First-principles data

an O vacancy near the interface of amorphous ZrO2 on amorphous Al2O3, 4.2 Å into the amorphous ZrO2 from interface 1, at a site bonded to 3 Zr / TASK (remark: one site in one model; the glass itself may hold the carrier; the same calculation in HSE06 missed its lab check) / +1/0 CTL referenced to the VBM of amorphous ZrO₂: 3.96 eV / 0/-1 CTL referenced to the VBM of amorphous ZrO₂: 4.23 eV / -1/-2 CTL referenced to the VBM of amorphous ZrO₂: 4.33 eV